Calculated properties

[HSE] tetragonal FeNi2InC (P4/mmm, tetragonal), In_Fe (q = 0), calculated in a cell of 30 atoms (remark: not the ground state): mean density of states in a window of roughly ±0.4 eV centred on E_F = 0.206 states/eV per atom, near-E_F spin polarization = 3.95 %, total spin moment per cell = 12.2 Bohr magnetons, largest atomic spin magnetic moment = 2.628 Bohr magnetons
[HSE] orthorhombic NaBaTa2O6 (Cmmm, orthorhombic), v_O (q = 0) (site 2 of 2), calculated in a cell of 30 atoms: mean density of states in a window of roughly ±0.4 eV centred on E_F = 0.186 states/eV per atom
[r²SCAN] monoclinic Sn4S4Se3Te (Pm, monoclinic), v_S (q = 0) (site 3 of 4), calculated in a cell of 24 atoms: mean density of states in a window of roughly ±0.4 eV centred on E_F = 0.113 states/eV per atom
[HSE] RhBiS2 (R-3m), neutral Bi-on-S antisite, 28-atom cell (remark: doubtful): mean density of states in a window of roughly ±0.4 eV centred on E_F = 0.215 states/eV per atom
[HSE] hexagonal ordered MoAs0.5P0.5 (P-6m2, hexagonal), v_P (q = 0), calculated in a cell of 36 atoms: mean density of states in a window of roughly ±0.4 eV centred on E_F = 0.441 states/eV per atom
[BEEF-vdW] orthorhombic Ti6AuGa5 (Immm, orthorhombic), W_Ti (next to 2 Au, 6 Ga and 4 Ti), 1 out of 18: mean density of states in a window of roughly ±0.4 eV centred on E_F = 0.795 states/eV per atom
[GGA-PBEsol] rhombohedral InAu3Sn3 (R-3, rhombohedral): mean density of states in a window of roughly ±0.4 eV centred on E_F = 0.421 states/eV per atom
[r²SCAN] Pd2In3 (P-3m1), Ca substituting for In (11-fold site), 1 in 18: mean density of states in a window of roughly ±0.4 eV centred on E_F = 0.289 states/eV per atom
[GGA-PBEsol] hexagonal SrAg4Zn (P-6m2, hexagonal), Cu_Ag (8-fold site), 1 out of 24: mean density of states in a window of roughly ±0.4 eV centred on E_F = 0.403 states/eV per atom
[BEEF-vdW] monoclinic TiV2WSi2 (Pm, monoclinic): mean density of states in a window of roughly ±0.4 eV centred on E_F = 0.745 states/eV per atom
[GGA-PBEsol] orthorhombic Mg8AuAl2 (Immm, orthorhombic): mean density of states in a window of roughly ±0.4 eV centred on E_F = 0.356 states/eV per atom
[MGGAC] Ta3MoSi2C6 (P3m1), neutral C vacancy (site 2 of 6), 48-atom cell: mean density of states in a window of roughly ±0.4 eV centred on E_F = 0.393 states/eV per atom
[MVS] cubic MnCo2 (Fd-3m, cubic): mean density of states in a window of roughly ±0.4 eV centred on E_F = 0.775 states/eV per atom, near-E_F spin polarization = -64.25 %, largest atomic spin magnetic moment = 3.627 Bohr magnetons
[DFT-LDA] rhombohedral Sc4RhPt2Pd (R-3m, rhombohedral): mean density of states in a window of roughly ±0.4 eV centred on E_F = 0.641 states/eV per atom
[vdW-DF-cx] MoNi2Si3 (Pmc21), neutral Ni-on-Si antisite (9-fold site), 24-atom cell: mean density of states in a window of roughly ±0.4 eV centred on E_F = 0.502 states/eV per atom
[r²SCAN] L12 Ni3Ge (Pm-3m), Co substituting for Ge, 1 in 8: mean density of states in a window of roughly ±0.4 eV centred on E_F = 0.684 states/eV per atom, near-E_F spin polarization = -41.02 %, total spin moment per cell = 6.946 Bohr magnetons, largest atomic spin magnetic moment = 2.291 Bohr magnetons
[GGA-PBEsol] rhombohedral ordered ScTe0.5S0.5 (R3m, rhombohedral), S_Te (q = 0), calculated in a cell of 28 atoms (remark: doubtful: the average over energy may be far from the value at the Fermi level itself, and can even change the other way): mean density of states in a window of roughly ±0.4 eV centred on E_F = 0.385 states/eV per atom
[HSE] Ti3Ni4 (R-3), Pb substituting for Ti, 1 in 12 (remark: doubtful: the cells may differ in a second way, such as a distortion that only some of them made, so their differences needn't come from the stated change): mean density of states in a window of roughly ±0.4 eV centred on E_F = 0.448 states/eV per atom
[HSE] Zr2CuS4 (I41/amd), Zn substituting for Cu, 1 in 4: mean density of states in a window of roughly ±0.4 eV centred on E_F = 0.308 states/eV per atom
[r2SCAN+rVV10] tetragonal RuSn2 (I4/mcm, tetragonal): mean density of states in a window of roughly ±0.4 eV centred on E_F = 0.611 states/eV per atom
[r2SCAN+rVV10] cubic MgScIrNi (F-43m, cubic), Pt_Ir, 1 out of 8: mean density of states in a window of roughly ±0.4 eV centred on E_F = 0.423 states/eV per atom
[r²SCAN] rhombohedral KReBr6 (R-3, rhombohedral), Ru_Re, 1 out of 4 (remark: doubtful): mean density of states in a window of roughly ±0.4 eV centred on E_F = 0.456 states/eV per atom, total spin moment per cell = 8.994 Bohr magnetons, largest atomic spin magnetic moment = 1.970 Bohr magnetons
[r²SCAN] rhombohedral Ni2CuAl2 (R3m, rhombohedral): mean density of states in a window of roughly ±0.4 eV centred on E_F = 0.531 states/eV per atom
[r²SCAN] trigonal BaSrIr2O6 (P3m1, trigonal): mean density of states in a window of roughly ±0.4 eV centred on E_F = 0.441 states/eV per atom
[DFT-LDA] tetragonal Sc3TiIr4 (P4/mmm, tetragonal), v_Ir (q = 0) (next to 6 Ir, 4 Sc and 4 Ti), calculated in a cell of 32 atoms: mean density of states in a window of roughly ±0.4 eV centred on E_F = 0.527 states/eV per atom
[BEEF-vdW] orthorhombic Ca5InGa2 (Fmmm, orthorhombic), Ca_i (q = 0), calculated in a cell of 32 atoms: mean density of states in a window of roughly ±0.4 eV centred on E_F = 0.752 states/eV per atom
[MS0] trigonal HfWSi2C4 (P3m1, trigonal), In_Si (site 1 of 2), 1 out of 8: mean density of states in a window of roughly ±0.4 eV centred on E_F = 0.324 states/eV per atom
[r²SCAN] tetragonal Cr5MnSi2 (P-4m2, tetragonal), v_Mn (q = 0), calculated in a cell of 32 atoms: mean density of states in a window of roughly ±0.4 eV centred on E_F = 0.724 states/eV per atom
[GGA-PBEsol] tetragonal Fe3Pt2Pd2Ni3 (P4mm, tetragonal): mean density of states in a window of roughly ±0.4 eV centred on E_F = 1.061 states/eV per atom, near-E_F spin polarization = -45.60 %, largest atomic spin magnetic moment = 2.961 Bohr magnetons
[MS2] trigonal TaMoCN (P-3m1, trigonal): mean density of states in a window of roughly ±0.4 eV centred on E_F = 0.283 states/eV per atom
[r2SCAN+SOC] BaIr2BP (I4mm): mean density of states in a window of roughly ±0.4 eV centred on E_F = 0.269 states/eV per atom
[HISS] tetragonal TiNiAl5 (P4/mmm, tetragonal), Zn_Ni, 1 out of 4: mean density of states in a window of roughly ±0.4 eV centred on E_F = 0.361 states/eV per atom